First-principles data

| Crystal | Case | Theory | Remark | Result |
|---|---|---|---|---|
| a-HfO2 slab with 6.7 surface OH per nm² | reaction O-H* + Hf(MeCp)2Me(OMe) → O-Hf(MeCp)2(OMe)* + CH4 (Hf(MeCp)2Me(OMe) = methoxo(methyl)bis(methylcyclopentadienyl)hafnium) at a full inhibitor layer of bis(dimethylamino)dimethylsilane (bound by SiMe2(NMe2)2 + H* → SiC4H12N* + C2H7N; 1.7 per nm²), supercell area of 1.19 nm² | ωB97M-V//r2SCAN+rVV10 | not checked against measurements; a surface atom is drawn up, over an unknown barrier; one patch of a glass that a learned potential made | reaction energy (from the separated reactants to the adsorbed products) -1.05 eV |
| OH-Si(111) (every atop Si site bearing one OH) | etch step (*Si)3Si(OH) + HBr(g) → (*Si)3SiBr + H2O(g) (HBr replacing OH), in-plane cell area of 1.15 nm² | r2SCAN+rVV10 | not checked against measurements | reaction energy (from the separated reactants to the separated products) -0.29 eV; reaction energy (from the separated reactants to the adsorbed products, before desorption) -0.53 eV; desorption energy of the gaseous product 0.24 eV |
| the reaction CoH(PF3)2* → CoH(PF3)* + PF3* on Co/Si-terminated CoSi(100) | - | RPBE//rev-vdW-DF2 | this method puts whole depositions too far uphill | reaction energy (each species adsorbed separately) -0.48 eV |
| adsorbed Si2H6 + adsorbed Br → adsorbed SiH3SiH2 + adsorbed HBr on Si-terminated TaSi2(10-12) | - | optB88-vdW//rev-vdW-DF2 | not checked against measurements; an adsorbate has partly split | reaction energy (each species adsorbed separately) 1.21 eV |
| the reaction Ru(EtCp)(dmpd)* → Ru(CH3C(CH2)CC(CH2)CH3)(EtCp)* + H* on Ru(10-11) | dmpd: 2,4-dimethylpentadienyl | rev-vdW-DF2 | this method puts whole depositions too far uphill | reaction energy (each species adsorbed separately) -3.09 eV |
| CH3CHNCH3* dissociation to CH3CNCH3* + H* on Si-terminated RhSi(011), a MnP-type structure indexed with b < a < c | - | optB88-vdW//rev-vdW-DF2 | not checked against measurements | reaction energy (each species adsorbed separately) 0.02 eV |
| CH* → C* + H* on Mo(111) | - | rev-vdW-DF2 | not checked against measurements | reaction energy (each species adsorbed separately) 0.03 eV |
| clean TiN(100) surface | reaction RuO4 → RuO3* + O* at a full inhibitor layer of pyridine (bound by pyridine → C5H4N* + ½ H2; 4.5 per nm²), supercell area of 1.78 nm² | optB88-vdW//r2SCAN+rVV10 | not checked against measurements; its electronic state is in doubt; other bonds change too | reaction energy (from the separated reactants to the adsorbed products) -5.49 eV |
| C2H6* → 2 CH3* on Si-terminated CoSi2(111) | - | RPBE//rev-vdW-DF2 | not checked against measurements | reaction energy (each species adsorbed separately) 0.02 eV |
| hydrogenated amorphous silicon-carbon alloy (a-SiC:H) with 42 at.% H (model composition Si40C44H60) | reaction Si-H + NH3 → Si-NH2 + H2 of one molecule with one Si-H bond, one site selected for low TS energy, d(Si–H) = 1.49 Å, attacked Si with 1 H and 3 C neighbors, leaving H with 1 Si | r2SCAN+rVV10 | this method missed its lab check on reaction energies; the glass is a bond-switching model | reaction energy (from the free gas and the empty glass, with the by-product removed to the gas, negative if favourable) -0.46 eV |
| elementary step RuCl2* → RuCl* + Cl* on the Ru/Si-terminated (110) surface of RuSi in the CsCl structure type | - | optB88-vdW//rev-vdW-DF2 | this method puts whole depositions too far uphill | reaction energy (each species adsorbed separately) 0.55 eV |
| hydrogenated amorphous silicon carbonitride (SiCN:H) with 21% H (modelled as Si46N32C26H28) | reaction Si-H + H2O → Si-OH + H2 of one molecule with one Si-H bond, at one 1.49 Å bond picked for a low transition state and for a low product, with the attacked Si bonded to 1 H and 3 N, and the leaving H to 1 Si | r2SCAN+rVV10 | this method missed its lab check on reaction energies; the glass is a bond-switching model; this glass's gap and easiest reactions may be those of defects | reaction energy (from the free gas and the empty glass, with the by-product removed to the gas, negative if favourable) -1.37 eV |
| Br loss from SiBrI* to give SiI* and Br* on the Si-terminated (210) facet of TiSi (axis convention b < c < a) | - | RPBE//rev-vdW-DF2 | not checked against measurements | reaction energy (each species adsorbed separately) 0.03 eV |
| Al(C2H5)2F* dissociation into Al(C2H5)F* and C2H5* on the Al/Ni-terminated NiAl(110) surface | - | RPBE//rev-vdW-DF2 | this method puts whole depositions too far uphill | reaction energy (each species adsorbed separately) 0.05 eV |
| reaction Ti(N(CH3)2)2Cl* + Al(CH3)2Cl2* → Ti(N(CH3)2)2(CH3)Cl* + Al(CH3)Cl2* on Al-terminated γ-TiAl(110) | - | RPBE//rev-vdW-DF2 | this method puts whole depositions too far uphill | reaction energy (each species adsorbed separately) 0.28 eV |
| elementary step CHCHCHCC* + * → CHCHCC* + CH* on Al-terminated Al3Ta(110) | - | rev-vdW-DF2 | not checked against measurements | reaction energy (each species adsorbed separately) 0.45 eV |